When SiSn in P6_3mc, #186 is calculated with PET-OMat-S (machine-learned potential), the formation energy is 0.15 eV per atom.
We ran GGA-PBEsol on tantalum boride (Ta3B2) in P4/mbm, #127 and found that its volume is 12.4 Å³ per atom.
When RuIr8 intermetallic in I4/mmm, #139 (under uniaxial strain of +3% in the [100] direction) is calculated with r²SCAN, the volume is 14.4 Å³ per atom.
We ran PET-MAD-S 1.6 (machine-learned potential) on Sc7Ge2Te2 in Imm2, #44 (+1.5% [001] uniaxial strain, lateral dimensions fixed) and found that its energy relative to the unstrained cell is 1.782 meV/atom and its uniaxial stress, positive in tension is 1.665 GPa.
We ran GGA-PBEsol on lead cadmium tin sulfide (PbCd2SnS4) in Pmmm, #47 and found that its formation energy is -0.49 eV per atom.
We ran GGA-PBEsol on Sc3BiO in Pm-3m and found that its formation energy is -1.45 eV per atom.
We ran HSE06 on Hf3Ti3CoSb2 in P-62m and found that its lowest optical phonon at the zone centre (negative if imaginary) is 95.82 cm⁻¹.
We ran LDA on FePd2Ni5 intermetallic in I4/mmm, #139 (1.5 GPa) and found that its volume is 11.2 Å³ per atom.
We ran r²SCAN on TaTiAl10 in R-3 (-0.5% biaxial strain in the (11-20) plane) and found that its density of states within about 0.4 eV of the Fermi level is 0.418 states/eV per atom, its energy relative to the unstrained cell is 0.612 meV/atom and its mean in-plane stress, positive in tension is -1.231 GPa.
When Zn7CdS7Se in P3m1, #156 is calculated with PET-MAD-S 1.6 (machine-learned potential), the elastic constant C44 is 24.30 GPa, the Poisson's ratio (Hill average) is 0.316, the longitudinal speed of sound in a polycrystal is 5.000 km/s, the transverse speed of sound in a polycrystal is 2.596 km/s and the elastic Debye temperature is 315.6 K.
When hafnium niobium vanadium nitride (Hf2NbVN4) in P-1, #2 (P-1 atomic arrangement with 60% mixed pairs) is calculated with HSE06 (remark: doubtful: it includes the strain energy of another functional's geometry), the formation energy is -1.46 eV per atom.
When Sn2Pb3SSe4 in R3m, #160 is calculated with r²SCAN, the computed smallest direct gap is 0.203 eV.